Computed values

Co7Ge2Si2 (P-6m2), neutral vacancy on the Co sublattice (next to 5 Co, 3 Ge and 3 Si), 33-atom simulation cell, with respect to the elemental phases
functional: r²SCAN
defect formation energy: 1.02 eV

Au-Cu-In-Sn compound AuCuInSn3 (P3m1), neutral vacancy on the Au sublattice (next to 1 Au, 1 In and 6 Sn), 36-atom simulation cell, with respect to the elemental phases
functional: HSE
remark: doubtful: it includes the strain energy of another functional's geometry
defect formation energy: 0.61 eV

Pt-Al-Sn compound Pt5AlSn (P4/mmm), neutral interstitial H, 28-atom simulation cell, with respect to the elemental phases
functional: r2SCAN+SOC
remark: doubtful: it includes the strain energy of another functional's geometry
defect formation energy: 0.05 eV

Hf3GeN2 (P63/mmc), neutral Hf interstitial, 48-atom cell, from the pure elements
functional: r²SCAN
remark: doubtful
defect formation energy: 2.70 eV

Mg-Cr-Ga compound Mg14CrGa (P-6m2), neutral interstitial H, 32-atom simulation cell, with respect to the elemental phases
functional: SCAN+rVV10
remark: doubtful: it includes the strain energy of another functional's geometry
defect formation energy: 0.02 eV

copper gallium aluminum telluride (Cu2GaAlTe4) (I-42m), neutral vacancy on the Al sublattice, 32-atom simulation cell, with respect to the elemental phases
functional: HSE
remark: doubtful: it includes the strain energy of another functional's geometry
defect formation energy: 3.43 eV

Ni-Cu compound Ni3Cu (I4/mmm), neutral interstitial B, 32-atom supercell, Ni-rich conditions
functional: r²SCAN
defect formation energy: -0.16 eV

zirconium titanium niobium nitride (Zr4TiNbN6) (P3m1), neutral vacancy on the N sublattice (site 6 of 6), 48-atom simulation cell, with respect to the elemental phases
functional: PET-OMat-S (machine-learned potential)
defect formation energy: 3.24 eV

Pd-Ni-Ag-Sn compound Pd3Ni3Ag2Sn4 (P2/m), neutral vacancy on the Pd sublattice (11-fold site), 24-atom simulation cell, with respect to the elemental phases
functional: r²SCAN
defect formation energy: 0.54 eV

Ba-Ir-Cu compound Ba2IrCu (R3m), neutral Cu-on-Ir antisite defect, 28-atom simulation cell, with respect to the elemental phases
functional: DFT-LDA
remark: doubtful: it includes the strain energy of another functional's geometry
defect formation energy: 0.33 eV

CoPdSi4 (R-3m), neutral Co vacancy, 24-atom cell, from the pure elements
functional: r²SCAN
defect formation energy: 2.94 eV

Ca3AsP2 (P-62m), neutral interstitial As, 36-atom simulation cell, with respect to the elemental phases
functional: r2SCAN+rVV10
remark: doubtful: it includes the strain energy of another functional's geometry
defect formation energy: 1.29 eV

BiSb5Se3Te6 (P3m1), neutral Se-on-Te antisite defect (site 5 of 6), 45-atom simulation cell, with respect to the elemental phases
functional: optB88-vdW
remark: doubtful: it includes the strain energy of another functional's geometry
defect formation energy: -0.26 eV

hafnium vanadium antimonide (Hf6VSb2) (P31m), neutral vacancy on the Sb sublattice, 27-atom simulation cell, with respect to the elemental phases
functional: HSE
remark: doubtful: it includes the strain energy of another functional's geometry
defect formation energy: 4.00 eV

ThSiSe (I4/mmm), neutral vacancy on the Se sublattice, 30-atom simulation cell, with respect to the elemental phases
functional: GAM
remark: doubtful: it includes the strain energy of another functional's geometry
defect formation energy: 2.76 eV

La8Sn5P (I-4), neutral Sn interstitial, 28-atom cell, from the pure elements
functional: optB88-vdW
remark: doubtful: it includes the strain energy of another functional's geometry
defect formation energy: 0.75 eV